Calculated properties

crystal; symmetry; method; remark; result
CsHgBiBr3Cl3; No. 1; DFT (r2SCAN); -; volume per atom 39.7 A^3/atom
CdSbP; P3m1; r²SCAN+rVV10; -; "density of states within about 0.2 eV of the Fermi energy 0.331 states/eV per atom; VRH shear modulus G 28.07 GPa; Young's modulus (Voigt–Reuss–Hill average) 72.87 GPa; second-order elastic constant C11 105.6 GPa; second-order elastic constant C12 30.32 GPa; second-order elastic constant C13 43.90 GPa"
La2Ru2GeSi; P4mm; vdW-DF2; doubtful: it includes the strain energy of another functional's geometry; E_f -0.57 eV/atom
HfSn2S4Se2; No. 8; DD-r²SCANH; -; calculated band-gap energy 1.38 eV